r²SCAN+rVV10 run on anatase TiO2(001) bearing 4.7 terminal OH groups per nm², after uptake of 4.7 HF per nm², 1.28 nm^2 surface supercell (remark: a rebuilt layer, which a real surface needn't reach; from a provisional projection) finished: back-bond strength as mean ICOHP before modification, O–Ti bonds that stay intact at surface O bonding to 1 added H = -6.41 eV, mean ICOHP of remaining oxygen–titanium back bonds after the modification at surface O attached to 1 added H = -5.82 eV